Calculated properties

[DFT (PBEsol)] Cd4HgSeTe4 (space group R3m): theoretical bandgap = 0.00 eV
[DFT-LDA] Cd2AgZn (space group P4mm, no. 99): theoretical bandgap = 0.00 eV
[r2SCAN meta-GGA] BaPb2S3 (space group P-3m1, no. 164): theoretical bandgap = 1.57 eV
[HSE06 hybrid DFT] In2Ga2P3Bi (space group R3m, no. 160): theoretical bandgap = 0.00 eV